Computed values

Task: estimate the revPBE+SOC result for a free-standing 2D crystal of molybdenum telluride MoTe2.
Answer: enthalpy of formation -0.27 eV/atom